Computed values

formula  symmetry  method  bulk modulus B0 [GPa]
Ni2Ir3Zn3  No. 38  r2SCAN meta-GGA  214
Bi3Te2Se  No. 164  r2SCAN+D4  30
HfTiTaC2N  No. 186  r2SCAN meta-GGA  286
Hf2ZrC2N  No. 71  r2SCAN meta-GGA  253
Ti7Al3B20  No. 191  r2SCAN meta-GGA  237
BaZn3(NH2)3ClF4  P1  r2SCAN meta-GGA  30
(VO)2P2O7  No. 60  r2SCAN+U  73
Si31C33  No. 215  r2SCAN meta-GGA  230
Sc5Ta2N8  No. 12  r2SCAN meta-GGA  208
PdSn3O8  No. 65  r2SCAN+rVV10  216
Sr4Zn2O  No. 129  r2SCAN meta-GGA  30
LuTa4Re3Os2  No. 123  r2SCAN meta-GGA  258
NaCuP2O6  No. 15  r2SCAN meta-GGA  52
Mo5O12  No. 167  r2SCAN+U  58
Y2MgCd3As2Se4  No. 8  r2SCAN+rVV10  58
Os2Ga5Si  No. 69  r2SCAN meta-GGA  108